| Crystal | Space group | System | Functional | Remark | Result |
|---|---|---|---|---|---|
| an adlayer of SiH3 on Ru(0001) | - | 1.02 nm² cell | rev-vdW-DF2 | a forced packing, past saturation | work function (7.9 per nm²) 4.61 eV; mean Bader charge per adsorbate (7.9 per nm²) 0.18 e |
| H/Si(111) at 1 ML coverage (one H atop each surface Si) | - | band of the Si-H stretch of SiH bonded to three Si (4 modes per cell) at the reacting site before the step Si-H* + MoO2Cl2 → Si-MoO2Cl* + HCl, 1.2 nm² supercell | rev-vdW-DF2 | not checked against measurements | infrared intensity (per cell, field normal to the surface) 61 km/mol |
| In-Ga-Zn oxide (amorphous, 2:1:1 metal atomic ratio) | - | O atom (bonded to 1 In, 1 Ga and 2 Zn; 3.00 Å from the defect) at an O vacancy (charge 0; the missing O was bonded to 1 In, 1 Ga and 1 Zn; nearest metals Zn at 1.5 Å, Ga at 1.7 Å, In at 2.1 Å, Ga at 2.9 Å and Zn at 3.5 Å) | r2SCAN | not checked against measurements; a learned potential made the glass; with the core hole its sign may differ | initial-state O 1s binding-energy shift (relative to its element's mean in the defect-free film) 0.31 eV; initial-state O 1s binding-energy shift (relative to the same atom without the defect) 0.01 eV |
| baddeleyite (ZrO$_{2}$) | - | potassium interstitial defect (K$_{\mathrm{i}}$) | DD-RSH-CAM | this charge state isn't settled | distance from the K atom to its nearest neighbour, O (charge -1) 2.24 Å |
| CH$_{3}$-functionalized a-SiO$_{2}$ with 4.1 Si-CH$_{3}$ sites per nm² | - | Cl atom (in Cl3Hf; bonded to Hf; one of 3 alike) of reacted HfCl4 (split into Cl3Hf (on O) and Cl (on Si)), adsorbed at a surface density of 0.69 × 10¹⁴ per cm² | HSE06 ΔSCF on r2SCAN+rVV10 geometries | its lab check passed, but had no case like this; one small patch, and a learned potential made the glass; other products may be lower | core-level Cl 2p3/2 binding energy (from the vacuum level of the adsorbate-free surface, calibrated to one measured line) 204.74 eV |
| amorphous In-Ga-Zn oxide (In:Ga:Zn = 4:2:3) | - | O atom (bonded to 2 In and 1 Ga; 2.92 Å from the defect) at an O vacancy holding one H (charge +1; as H on metal; the missing O was bonded to 1 In, 1 Ga and 1 Zn; nearest metals Ga at 1.8 Å, In at 2.1 Å, Zn at 2.4 Å, In at 3.2 Å and Zn at 3.3 Å) | r2SCAN | not checked against measurements; a learned potential made the glass; without the cell's charged background, about 0.2 eV higher per unit of positive charge; with the core hole its sign may differ | initial-state O 1s binding-energy shift (relative to its element's mean in the defect-free film) 0.27 eV; initial-state O 1s binding-energy shift (relative to the same atom without the defect) 0.21 eV |
| otherwise H-terminated GaN(0001) with one Si atom substituted at the nearest equivalent top-layer site not bonded to the reaction site | - | reaction CH3* + H* → CH4(g) (recombinative desorption) at two neighbouring top atoms (Ga-CH3 and Ga-H), H adatoms at 0.75 per surface atom, 1.05 nm² cell | r2SCAN+rVV10 | - | Bader charge of the reacting H atom at the transition state 0.09 e; Bader charge of the reacting C atom at the transition state -0.43 e |
| monoclinic HfO$_{2}$, space group P21/c, with Gd on 12.5% and Nb on 12.5% of cation sites | - | zero external stress, random alloy modelled by one Hf$_{24}$Gd$_{4}$Nb$_{4}$O$_{64}$ SQS | LDA | not checked against measurements | mean optical permittivity 5.22 |
| GeSi$_{3}$ | #115 | nickel interstitial defect (Ni$_{\mathrm{i}}$), ordered phase of the alloy | HSE06 | a lower state may be missing; a further charge may be stable; this method missed its lab check | only stable charge 0.00 e |
| electron-induced heterolytic cleavage HN$_{3}$ → NNN⁺ + H⁻ in the gas phase | - | parent molecule: hydrazoic acid | B2GP-PLYP-D3(BJ)//ωB97X-D3(BJ) | not checked against measurements; spin-contaminated | thermochemical threshold energy at 0 K 14.52 eV |
| In-doped wurtzite AlN with In on 25% of cation sites, filling adjacent (0001) planes one after another | - | relaxed lattice, Al$_{36}$In$_{12}$N$_{48}$ simulation cell | r2SCAN+rVV10 | this method missed its lab check | electromechanical coupling kt² 4.0 % |
| oxidative attack of CH3C(O)OOH on the Si–H bond of the SiGe model cluster Si(GeH$_{3}$)$_{3}$-H in aqueous solution | - | microsolvated by 3 additional waters, 1 mol/L etchant, concerted oxidation | PBE0-D3(BJ)/SMD//B3LYP-D4 | this method missed its lab check; B3LYP-D4 and ωB97M-V disagree, so the saddle may be misplaced | Gibbs energy barrier at 25 °C (largest rise from the reactants or any minimum reached first) 107.7 kJ/mol; log10 of the Eyring rate per bond in s⁻¹ (25 °C, 1 mol/L of etchant) -6.1 |
| HfO$_{2}$(001) (monoclinic, hydroxylated, bridging OH at 7.6 nm⁻²) | - | Hf atom (in C9H24HfN3; bonded to 3 N, and to 3 O of the surface) of the adsorbed product of the step O-H* + Hf(NEtMe)4 → O-Hf(NEtMe)3* + HNEtMe, adsorbed at a surface density of 0.95 × 10¹⁴ per cm² | PBEsol ΔSCF on r2SCAN+rVV10 geometries | its lab check passed, but had no case like this; its calibration, in a metal, may not carry over; the product may have lower forms; less sure for a transition metal in a compound | core-level Hf 4f7/2 binding energy (from the vacuum level of the adsorbate-free surface, calibrated to one measured line) 20.28 eV |
| rupture of the Ge–N bond of Ge(OH)$_{3}$-NHGe(OH)$_{3}$ (a molecular model of the oxidised surface of germanium nitride) by the HF$_{2}$⁻ anion in water | - | 3 additional explicit H₂O, etchant at 1 mol L⁻¹, associative reaction path | r2SCAN-D4/SMD//B3LYP-D4 | this method missed its lab check; in ωB97M-V/SMD it lies below a neighboring minimum, so is no barrier from that side | Gibbs energy of the first transition state relative to the separated reactants (Ge-F forms, 25 °C) 10.6 kJ/mol |
| LuSi | Cmcm | Lu on Si's site paired with one Si vacancy | PBEsol | not checked against measurements | binding energy (positive if they attract) (Si vacancy and Lu on Si's site) 1.51 eV |
| gaseous BH2Me | - | name: methylborane | binary-encounter-Bethe (BEB) theory on Hartree-Fock orbitals with an ωB97M-V threshold | not checked against measurements | total electron-impact ionization cross section at 100 eV 5.47 Å²; total electron-impact ionization cross section at 200 eV 4.24 Å²; total electron-impact ionization cross section at 500 eV 2.44 Å²; total electron-impact ionization cross section at 1000 eV 1.47 Å² |
| gas-phase dissociative electron attachment e⁻ + SnMeCl2 → SnMeCl⁻ + Cl | - | - | ωB97M-V//ωB97X-D3(BJ) | not checked against measurements | thermochemical threshold energy at 0 K 1.34 eV |
| hydroxylated alpha-phase Al$_{2}$O$_{3}$ (0001) with 15.3 × 10¹⁴ bridging OH groups per cm² | - | C atom (in a molecule with no bond to the surface; bonded to 3 F and C; one of 2 alike) of intact adsorbed hexafluoroacetylacetone (enol), adsorbed at a surface density of 0.73 × 10¹⁴ per cm² | r2SCAN ΔSCF on r2SCAN+rVV10 geometries | its lab check passed, but had no case like this; at best metastable, as a reacted form is lower; less sure, as electrons probably drifted into a level that the hole pulls down | core-level C 1s binding energy (from the vacuum level of the adsorbate-free surface, calibrated to one measured line) 297.72 eV |
| hexagonal La$_{2}$O$_{3}$ | #164 | chlorine incorporated on the oxygen sublattice (Cl$_{\mathrm{O}}$), occupying 1a, 6 La + 6 O coordination at an average 2.94 Å, most favourable growth limit (Cl at -4.38 eV, O at -6.12 eV relative to the elements) | r2SCAN with HSE06 band edges | a lower state may be missing; not checked against measurements | formation energy with Fermi level at valence band top (charge +1) -3.11 eV; formation energy with Fermi level in mid gap -0.47 eV |
| a-InGaZnO$_{4}$ at a low density of 5.24 g/cm³ | - | Zn atom (bonded to 4 O at 1.92 to 2.14 Å), defect-free, melt-quenched sample 2 | HSE06 on r2SCAN geometries | such values missed their lab check; a learned potential made the glass; the sign means little, as η is near 1 | quadrupole coupling C_Q of ⁶⁷Zn -24.9 MHz |
| ZrO$_{2}$:Yb (12.5 cat%) in the monoclinic P21/c phase with compensating V_O on 3.12% of sites | - | zero external stress, random alloy modelled by one Zr$_{28}$Yb$_{4}$O$_{62}$ SQS | r2SCAN+rVV10 | - | density 6.199 g/cm³; effective polar phonon frequency 344 cm-1 |
| surface dissociation step Hf(NH$_{2}$)Cl* + * → Hf(NH$_{2}$)* + Cl* on Hf/N-terminated HfN(100) | - | - | harmonic transition-state theory on r2SCAN+rVV10//rev-vdW-DF2 | the same calculation in rev-vdW-DF2 missed its lab check on barriers; the program warned about an electronic state | log10 of the forward rate constant in s⁻¹ (200 °C) 0.0; log10 of the forward rate constant in s⁻¹ (300 °C) 2.2; log10 of the forward rate constant in s⁻¹ (400 °C) 3.8; log10 of the backward rate constant in s⁻¹ (300 °C, per site at unit coverages) 9.6 |
| Ir(111)-(2×2) with 0.25 ML of O in fcc sites | - | surface Ir atom (bonded to 9 Ir, and to N of the adsorbate; 1.1 Å below the adsorbate-free surface's top heavy atom) beside intact adsorbed N2, adsorbed at a surface density of 0.98 × 10¹⁴ per cm² | r2SCAN+rVV10 | - | shortest bond length Ir-Ir 2.73 Å; longest bond length Ir-Ir 2.79 Å; bond length Ir-N (to the adsorbate) 1.93 Å |
| hydrolytic cleavage of the silicon–nitrogen bond of the SiCN model compound Si(CH$_{2}$SiH$_{3}$)(OH)$_{2}$-NHSiH$_{3}$ by H$_{3}$O⁺ in aqueous acid | - | 3 additional explicit H₂O, etchant at 1 mol L⁻¹, associative reaction path | PBE0-D3(BJ)/SMD//B3LYP-D4 | this method missed its lab check; the change with temperature is unreliable; ωB97M-V's Si-N barriers are far below those from measured etch rates | log10 of the Eyring rate per bond in s⁻¹ (80 °C, 1 mol/L of etchant) 4.8; log10 of the Eyring rate per bond in s⁻¹ (160 °C, 1 mol/L of etchant) 4.3 |